Calculated properties

Within GGA-PBEsol, a two-dimensional structure of Bi3SbTe6 (+1% biaxial strain in its plane) is found to have an energy relative to the unstrained cell of 1.389 meV/atom and a mean in-plane stress, positive in tension of 0.693 N/m.
PdNi3Ag2Sn2 (space group Pm, monoclinic) (+1.5% biaxial strain in the (010) plane, other dimensions held) was studied in revTPSS, where its density of states within about 0.2 eV of the Fermi level equals 0.608 states/eV per atom.
InGaAl2As3Sb (space group P21, monoclinic) (at 1.5 GPa) was studied in PW91, where its volume equals 26.1 Å³ per atom.
V2WHfN4 (space group P3m1) was studied in PET-OMat-S (machine-learned potential), where its shear modulus (Hill average) equals 212.7 GPa, its Young's modulus (Hill average) equals 518.6 GPa, its elastic constant C11 equals 569.7 GPa, its elastic constant C12 equals 136.6 GPa, its elastic constant C13 equals 169.7 GPa and its elastic constant C33 equals 695.4 GPa.